Calculated properties

[r2SCAN+SOC] V6WMo in P4/mmm, neutral V vacancy (site 3 of 3), 32-atom cell: density of states within about 0.4 eV of the Fermi energy = 1.247 states/eV per atom
[DFT (r2SCAN)] Ti4MnCu in No. 123, neutral Ti vacancy (VTi) (13-fold site), 24-atom simulation cell, with respect to the elemental phases: ΔEf = 2.5 eV
[DFT (r2SCAN)] CaY2O4 in Cmcm, Hf substituting for Y, 1 in 8: unit-cell parameter a = 3.277 Å, lattice parameter b = 10.91 Å, unit-cell parameter c = 10.82 Å, mean dopant–neighbour distance over the 6 closest atoms = 2.144 Å, ΔV/V (per-atom volumes) = -1.997 %
[DFT (r2SCAN)] Mg2CdZnSe4 in No. 156: unit-cell parameter a = 4.188 Å, unit-cell parameter c = 13.71 Å
[CAM-B3LYP] monoclinic arsenic triselenide, Co substituting for As (CoAs) (site 1 of 2), 1 out of 16: calculated max. energy gap near EF = 4.578 eV, calculated ε(lowest unoccupied) − ε(highest occupied) = 4.578 eV; vs lab value: undoped As2Se3 (monoclinic, P21/c): optical gap = 2.0 eV (single crystal, 10 K, direct-transition fit to absorption edge)
[DFT (r2SCAN)] Cd4ZnSSe4 in R3m, (11-20) surface, 4.2 Å film: calculated minimum vertical band gap = 2.403 eV
[hybrid DFT (HSE06)] Al4Zr2C5 in C2/m, Li substituting for Al (site 2 of 2), 1 in 12: density of states within about 0.4 eV of the Fermi energy = 0.202 states/eV per atom
[hybrid DFT (HSE06)] Ni2ZrGe2 in I4/mmm, (100) surface, 5.7 Å film: electron work function = 4.4 eV
[GAM] K2PbW2O8 in No. 166: directionally averaged hole effective mass (harmonic mean) = 1.469 m0
[DFT-PBEsol] CaAl2Se4, (100) film, about 7 Å thick (on the ordered crystal's own axes): IP = 6.2 eV
[DFT (r2SCAN)] (100)-oriented BaRh2Zn2 surface in No. 139, film thickness 4.5 Å: surface energy σ = 1.0 J m⁻²
[hybrid DFT (HSE06)] Pb7S3Se4 in C2/m, Cl substituting for S (site 1 of 2), 1 in 9: calculated ε(lowest unoccupied) − ε(highest occupied) = 0.000 eV
[DFT (r2SCAN)] InAl3As4 in P3m1, Si substituting for In, 1 in 4: unit-cell parameter a = 4.057 Å, unit-cell parameter c = 13.37 Å, mean dopant–neighbour distance over the 4 closest atoms = 2.421 Å, ΔV/V (per-atom volumes) = -1.464 %
[r2SCAN+rVV10] Al4Si4TeSe3 in No. 6: volume = 24 Å³/atom
[N12] AuAl in No. 62, Zn substituting for Al (ZnAl), 25% Zn doping: density of states within about 0.4 eV of the Fermi energy = 0.241 states/eV per atom
[DFT (LDA)] Pt6Al5In3Si in R3 (remark: doubtful: it includes the strain energy of another functional's geometry): enthalpy of formation = -0.7 eV/atom
[hybrid DFT (HSE06)] YZr2Zn in No. 99: density of states within about 0.4 eV of the Fermi energy = 0.785 states/eV per atom
[PET-OMat-S (machine-learned potential)] Co3Pt3Cu in No. 160: Hill-averaged shear modulus GH = 86.40 GPa, VRH Young's modulus = 225.1 GPa, elastic tensor component C11 = 353.7 GPa, elastic tensor component C12 = 141.1 GPa, elastic tensor component C13 = 106.2 GPa, elastic tensor component C33 = 304.2 GPa
[DFT-PBEsol] (001)-oriented BaIrGe surface in No. 198, film thickness 10.1 Å: electron work function = 2.8 eV
[hybrid DFT (HSE06)] (100)-oriented MgLaIrGe2 surface in No. 119, film thickness 8.3 Å (remark: doubtful: it includes the strain energy of another functional's geometry): surface energy σ = 1.3 J m⁻²
[DFT-PBEsol] (001)-oriented FePdSb4 surface in No. 14, film thickness 12.8 Å: electron work function = 4.2 eV
[TASK] SrSiO3 in Pm-3m: calculated max. energy gap near EF = 5.308 eV, calculated ε(lowest unoccupied) − ε(highest occupied) = 5.308 eV
[r2SCAN+rVV10] Ni2VPO7 in No. 8, neutral O vacancy (Vac_{O}) (site 1 of 5), simulation box of 33 atoms: calculated ε(lowest unoccupied) − ε(highest occupied) = 0.111 eV
[hybrid DFT (HSE06)] Sr4Bi2Sb in No. 122, neutral Bi vacancy (VBi), simulation box of 28 atoms: density of states within about 0.4 eV of the Fermi energy = 0.375 states/eV per atom